Computed values

Bi$_2$CuSbS$_5$ (Cmc2$_1$) / r2SCAN / first-neighbor distance r(Cu–S): 2.30 Å / first-neighbor distance r(Sb–S): 2.52 Å / first-neighbor distance r(Bi–S): 2.63 Å
Cd(NO$_3$)(OH) (P2$_1$/c) / r2SCAN / first-neighbor distance r(H–O): 0.97 Å / first-neighbor distance r(N–O): 1.24 Å / first-neighbor distance r(Cd–O): 2.18 Å
LaHfSe$_3$ (lanthanum hafnium selenide) (C2/m) / r2SCAN+rVV10 / first-neighbor distance r(Hf–Se): 2.68 Å / first-neighbor distance r(La–Se): 3.00 Å
alpha″-Cd$_3$As$_2$ (P4$_2$/nmc) / r2SCAN+rVV10 / first-neighbor distance r(Cd–As): 2.60 Å
intermetallic Sc$_2$RhAl$_8$ (P4/mmm) / r2SCAN / first-neighbor distance r(Rh–Al): 2.49 Å / first-neighbor distance r(Al–Al): 2.75 Å / first-neighbor distance r(Sc–Al): 2.89 Å
Sr$_{10}$Cu$_5$W$_2$Mo$_3$O$_{30}$ (P$\bar{1}$) / r2SCAN+U / first-neighbor distance r(Mo–O): 1.91 Å / first-neighbor distance r(W–O): 1.91 Å / first-neighbor distance r(Cu–O): 1.97 Å / first-neighbor distance r(Sr–O): 2.63 Å
intermetallic Ti$_3$MnPt$_{12}$ (P4/mmm) / r2SCAN / first-neighbor distance r(Ti–Pt): 2.69 Å / first-neighbor distance r(Pt–Pt): 2.76 Å / first-neighbor distance r(Mn–Pt): 2.77 Å
BaMn$_3$Fe$_3$O$_{11}$ (barium manganese iron oxide) (Cmcm) / r2SCAN+U / first-neighbor distance r(Fe–O): 1.85 Å / first-neighbor distance r(Mn–O): 1.90 Å / first-neighbor distance r(Ba–O): 2.78 Å
Al(SH)S (Cmc2$_1$) / r2SCAN+rVV10 / first-neighbor distance r(H–S): 1.35 Å / first-neighbor distance r(Al–S): 2.40 Å
LiAgNpBr$_6$ (lithium silver neptunium bromide) (P$\bar{3}$1c) / r2SCAN+U / first-neighbor distance r(Li–Br): 2.76 Å / first-neighbor distance r(Np–Br): 2.78 Å / first-neighbor distance r(Ag–Br): 2.89 Å
LiFe$_6$Ge$_6$ (lithium iron germanide) (P6/mmm) / r2SCAN / first-neighbor distance r(Fe–Ge): 2.48 Å / first-neighbor distance r(Ge–Ge): 2.56 Å / first-neighbor distance r(Li–Ge): 2.75 Å
La5Si2B8 (P4/mbm) / r2SCAN / first-neighbor distance r(B–B): 1.81 Å / first-neighbor distance r(Si–Si): 2.32 Å / first-neighbor distance r(La–B): 2.81 Å / first-neighbor distance r(La–Si): 3.03 Å
RbCu$_2$(CN)$_3$·H$_2$O (P2$_1$/c) / r2SCAN+rVV10 / first-neighbor distance r(O–H): 0.97 Å / first-neighbor distance r(C–N): 1.17 Å / first-neighbor distance r(Cu–C): 1.86 Å / first-neighbor distance r(Rb–O): 2.89 Å
intermetallic W$_2$RhIr$_5$ (Amm2) / r2SCAN / first-neighbor distance r(Ir–Ir): 2.70 Å / first-neighbor distance r(Rh–Ir): 2.71 Å / first-neighbor distance r(W–Ir): 2.71 Å / first-neighbor distance r(W–Rh): 2.71 Å
intermetallic La$_6$FeSn$_2$ (Fm$\bar{3}$m) / r2SCAN / first-neighbor distance r(La–Fe): 2.60 Å / first-neighbor distance r(La–Sn): 3.66 Å
intermetallic Sc$_3$Ni$_2$CuZn$_3$ (P$\bar{6}$2m) / r2SCAN / first-neighbor distance r(Cu–Zn): 2.47 Å / first-neighbor distance r(Ni–Zn): 2.59 Å / first-neighbor distance r(Sc–Ni): 2.69 Å
Zr4AuC2 (Cmcm) / r2SCAN / first-neighbor distance r(Zr–C): 2.30 Å / first-neighbor distance r(Zr–Au): 2.74 Å
Mn2Fe4Ge2C (Fmmm) / r2SCAN / first-neighbor distance r(Fe–C): 1.93 Å / first-neighbor distance r(Mn–C): 1.96 Å / first-neighbor distance r(Mn–Ge): 2.59 Å
AgScZrSe$_4$ (silver scandium zirconium selenide) (Imma) / r2SCAN+rVV10 / first-neighbor distance r(Ag–Se): 2.57 Å / first-neighbor distance r(Zr–Se): 2.68 Å / first-neighbor distance r(Sc–Se): 2.70 Å
C$_4$H$_5$N$_2$SCl (Cmcm) / r2SCAN+rVV10 / first-neighbor distance r(H–N): 1.05 Å / first-neighbor distance r(C–H): 1.08 Å / first-neighbor distance r(C–N): 1.33 Å / first-neighbor distance r(C–S): 1.65 Å / first-neighbor distance r(H–Cl): 1.98 Å
K2Cu(SeO4)2·6H2O (P21/c) / r2SCAN / first-neighbor distance r(H–O): 0.98 Å / first-neighbor distance r(Se–O): 1.64 Å / first-neighbor distance r(Cu–O): 1.93 Å / first-neighbor distance r(K–O): 2.74 Å
BaCdSbH (P4/nmm) / r2SCAN+rVV10 / first-neighbor distance r(Ba–H): 2.66 Å / first-neighbor distance r(Cd–Sb): 2.94 Å
Cs$_2$CrPu$_2$Se$_6$ (cesium chromium plutonium selenide) (C2/m) / r2SCAN+rVV10 / first-neighbor distance r(Cr–Se): 2.61 Å / first-neighbor distance r(Pu–Se): 2.85 Å / first-neighbor distance r(Cs–Se): 3.55 Å
Sn13O10F6 (C2/c) / r2SCAN / first-neighbor distance r(Sn–F): 2.03 Å / first-neighbor distance r(Sn–O): 2.10 Å
intermetallic LaZr$_2$Fe$_9$ (R$\bar{3}$m) / r2SCAN / first-neighbor distance r(Fe–Fe): 2.47 Å / first-neighbor distance r(Zr–Fe): 2.90 Å / first-neighbor distance r(La–Fe): 2.93 Å
RhSb$_3$S$_8$ (R$\bar{3}$m) / r2SCAN+rVV10 / first-neighbor distance r(Rh–S): 2.40 Å / first-neighbor distance r(Sb–S): 2.59 Å
ordered Sc$_3$Se$_{0.5}$S$_{1.5}$ (P2$_1$/m) / r2SCAN / first-neighbor distance r(Sc–S): 2.49 Å / first-neighbor distance r(Sc–Se): 2.73 Å
C11H8N2S (P21) / r2SCAN+rVV10 / first-neighbor distance r(C–H): 1.08 Å / first-neighbor distance r(C–N): 1.32 Å / first-neighbor distance r(C–C): 1.37 Å / first-neighbor distance r(N–N): 1.37 Å / first-neighbor distance r(C–S): 1.72 Å
Ag2Au (Immm) / r2SCAN / first-neighbor distance r(Ag–Ag): 2.88 Å / first-neighbor distance r(Au–Au): 2.88 Å
NiCu (Cm) / r2SCAN / first-neighbor distance r(Ni–Ni): 2.44 Å / first-neighbor distance r(Cu–Cu): 2.46 Å
Rb3Np3ZrS8 (R-3m) / r2SCAN+rVV10 / first-neighbor distance r(Zr–S): 2.61 Å / first-neighbor distance r(Np–S): 2.79 Å / first-neighbor distance r(Rb–S): 3.31 Å
Rb$_2$TlInCl$_4$ (rubidium thallium indium chloride) (P2/m) / r2SCAN+rVV10 / first-neighbor distance r(In–Cl): 3.20 Å / first-neighbor distance r(Tl–Cl): 3.21 Å / first-neighbor distance r(Rb–Cl): 3.24 Å